| formula | case | method | remark | surface stress σ_s parallel to the 7.26 Å side of the cell (+ tensile, − compressive) [N/m] | transverse surface stress (90° to the 7.26 Å cell axis, tensile > 0) [N/m] | absolute shear surface stress along the 7.26 Å lattice vector [N/m] |
|---|---|---|---|---|---|---|
| unsupported 3-cation-layer HfO₂ (111) slab cleaved from the monoclinic P21/c phase | with 4 H2O taken up on each face per 49 Å² cell | r2SCAN+rVV10 | not checked against measurements | 1.21 | -0.59 | 0.36 |